First-principles data

| Compound | Symmetry | Case | Method | Remark | Result |
|---|---|---|---|---|---|
| (010) Na2HOBr surface | P2_1/m, #11 | 3.7 Å film | HSE06 hybrid DFT | - | theoretical minimum direct band gap 4.985 eV |
| HfMoN | P4/nmm | - | rev-vdW-DF2 | - | average DOS within approximately ±0.4 eV of the Fermi level 0.416 states/eV per atom |
| Mg2NbRh4In intermetallic | P4/mmm, #123 | - | SG4 | - | average DOS within approximately ±0.4 eV of the Fermi level 0.334 states/eV per atom |
| Ti3Pd5 | P4/mmm | - | PBEsol+DMFT | - | largest lasting magnetic moment of any d shell in the paramagnetic regime 0.186 Bohr magnetons; instantaneous d-shell moment (maximum over sites) 1.609 Bohr magnetons |
| Li4SSe | P4/mmm | (101) surface, 13.4 Å film | DFT (PBEsol) | - | average distance from each atom to its closest neighbor 2.482 Å; film thickness (nucleus to nucleus) 11.51 Å; shortest interatomic distance d_min 2.415 Å |
| Ba3Au intermetallic | R-3m, #166 | - | DFT (PBEsol) | without LO-TO splitting | highest-frequency Γ mode without LO–TO splitting 92 cm^-1 |
| TaS2 | - | As substituting for S in a sheet, 1 in 24 | optPBE-vdW | - | work function φ 5.32 eV |
| Pd5Sn2 intermetallic | C2/c, #15 | Bi_Sn defect, 1 in 8 | rev-vdW-DF2 | doubtful: it includes the strain energy of another functional's geometry | substitution energy E_sub 0.62 eV |
| manganese zinc nitride MnZn2N3 | Cmc2_1, #36 | (100) surface, 14.1 Å film | HSE06 hybrid DFT | not the ground state; doubtful: this k-mesh is coarse for a metal | electron affinity 4.29 eV |
| gallium aluminum antimonide GaAlSb2 | Pmm2, #25 | Pb_Ga defect (site 3 of 3), 1 in 6 | HSE06 hybrid DFT | - | theoretical largest Eg near the Fermi energy 0.462 eV; theoretical energy gap between occupied and unoccupied states 0.000 eV |
| Sr2SiO4 | Fddd | (010) surface, 12.7 Å film | vdW-DF-cx | doubtful: it includes the strain energy of another functional's geometry | surface energy σ 1.45 J m⁻² |
| magnesium aluminum niobium oxide Mg4AlNbO8 | F-43m, #216 | neutral V_Nb defect, 56-atom cell, from the pure elements | r2SCAN meta-GGA | - | formation enthalpy 18.11 eV |
| VNiGa intermetallic | I4mm, #107 | neutral Ni_V defect, 27-atom cell, from the pure elements | DFT (PBEsol) | - | formation enthalpy 0.41 eV |
| stannite-type SnHgCu2Se4 | - | Si_Sn defect, 1 in 5 | DFT (PBEsol) | - | theoretical energy gap between occupied and unoccupied states 0.000 eV |
| LaRuGe3 | I4mm | (100) surface, 6.6 Å film | HSE03+SOC | doubtful: it includes the strain energy of another functional's geometry | surface energy σ 1.21 J m⁻² |
| manganese aluminum | P4/mmm, #123 | - | PBEsol+DMFT | - | largest lasting magnetic moment of any d shell in the paramagnetic regime 2.251 Bohr magnetons; instantaneous d-shell moment (maximum over sites) 2.753 Bohr magnetons |
| (10-10) Na6OTe2 surface | P-3m1, #164 | 11.8 Å film | DFT (PBEsol) | - | electron affinity 3.21 eV |
| CaZnGe | P-6m2 | - | DFT (PBEsol) | - | average volume per atom 21.3 Å3/atom |
| Cu2ZnSnS4 | I-4 | Ge substituting for Zn, 1 in 4 | vdW-DF-cx | doubtful: it includes the strain energy of another functional's geometry | substitution energy E_sub 1.97 eV |
| IrRhZn4Si2 | - | (11-20) film, about 8 Å thick, with Pt for the outermost Ir | HISS | - | work function φ 4.80 eV |
| Ag4TeO5 | I4/m, #87 | - | SevenNet-0 (machine-learned potential) | - | heat of formation -0.46 eV per atom |
| La3AgO6 | P2/m | - | HSE12 | - | theoretical band gap 2.85 eV |
| Ag8Sb | I4/mmm | (100) surface, 13.0 Å film | DFT-LDA | - | work function φ 4.36 eV |
| indium gallium nitride InGa3N4 | I-42m, #121 | (100) surface, 11.6 Å film | r2SCAN+rVV10 | doubtful: it includes the strain energy of another functional's geometry | surface energy σ 2.56 J m⁻² |
| Mg2HfCu9 intermetallic | R-3m, #166 | Pt_Cu defect (site 1 of 3), 1 in 36 | r2SCAN meta-GGA | doubtful: it includes the strain energy of another functional's geometry | substitution energy E_sub -1.20 eV |
| MgLaPd intermetallic | P-62m, #189 | (10-10) surface, 6.6 Å film | HISS | - | theoretical band gap 0.00 eV |
| W3TaS7Te | P3m1, #156 | neutral V_S defect (site 7 of 7), 36-atom cell | r2SCAN+D3(BJ) | - | average DOS within approximately ±0.4 eV of the Fermi level 0.132 states/eV per atom |
| Co2PtNi2Al5 intermetallic | P4mm, #99 | neutral Al_Ni defect (site 1 of 2), 40-atom cell, from the pure elements | MACE-MPA-0 (machine-learned potential) | - | formation enthalpy 1.98 eV |
| Ge5Si11 | P3m1, #156 | - | HSE06 hybrid DFT | - | theoretical largest Eg near the Fermi energy 0.885 eV; theoretical energy gap between occupied and unoccupied states 0.885 eV |
| Th3P4-type hafnium(IV) nitride | - | neutral H_i defect, 28-atom cell, N-rich | DFT-LDA | doubtful: it includes the strain energy of another functional's geometry | formation enthalpy 1.75 eV |
| MnFeAl12 intermetallic | Amm2, #38 | - | BEEF-vdW | - | average DOS within approximately ±0.4 eV of the Fermi level 0.308 states/eV per atom |
| Ga4N3P | - | slab cut parallel to the (11-20) plane, about 8 Å thick (on the ordered crystal's own axes) | r2SCAN meta-GGA | - | electron affinity 4.24 eV |